Computed values

monoclinic HfO2 (space group P21/c), Sc on Hf's site next to Si on Hf's site, charge -2, spin 1/2, about C1 symmetry, nucleus: O with 1 Si at 1.68 Å and 2 Hf at 2.11 to 2.19 Å, 1.68 Å from the atom with the most spin / r2SCAN on HSE06 geometries (remark: in a test radical the isotropic part was over 25% off the all-electron value) / isotropic ¹⁷O hyperfine coupling a: -66.9 MHz / axial ¹⁷O hyperfine coupling b (A∥ = a + 2b): -8.31 MHz